Calculated properties

Within PBE, Ti4B3C [Pm] (+2.4% biaxial strain in the (001) plane) is found to have a density of states within about 0.2 eV of the Fermi level of 0.501 states/eV per atom, an energy relative to the unstrained cell of 17.21 meV/atom and a mean in-plane stress, positive in tension of 10.80 GPa.
Within PBEsol+D3, gray antimony (Sb) (strained +6.75% in shear between [0001] and [1$\bar{1}$00]) (remark: doubtful: the k-mesh, or the interpolation on it, may be too coarse) is found to have a density of states within about 0.2 eV of the Fermi level of 0.139 states/eV per atom.
spinel hafnium(IV) nitride was studied in PBEsol, where its lattice constant a equals 8.990 Å, its density equals 10.82 g/cm³ and its mean distance to the nearest neighbour equals 2.099 Å. Measurements on Hf3N4 (cubic (c-Hf3N4), I-43d) find a density of 13.06 g/cm³.
BaPbSn$_2$O$_6$ [P4/mmm, No. 123] was studied in PBEsol, where its calculated smallest direct gap equals 1.804 eV.